Computed values

* K2Sm2IrO7 (space group R-3c), at 600 K: r2SCAN grain-interior phonon thermal conductivity parallel to a at 100 nm grain size 1.2 W m-1 K-1, b-axis lattice thermal conductivity of a single 100 nm grain 1.2 W m-1 K-1, intragranular κ_lat along the c axis (grain size 100 nm) 1.6 W m-1 K-1
* Rb2UO4 (space group No. 139): r2SCAN root mean square atomic displacement (Rb, ∥ c, 298 K) 0.113 Å, root mean square atomic displacement (Rb, ⊥ c, 298 K) 0.125 Å, root mean square atomic displacement (U, ∥ c, 298 K) 0.085 Å, root mean square atomic displacement (U, ⊥ c, 298 K) 0.063 Å, root mean square atomic displacement (O, ∥ c, 298 K) 0.119 Å, root mean square atomic displacement (O, ⊥ c, 298 K) 0.118 Å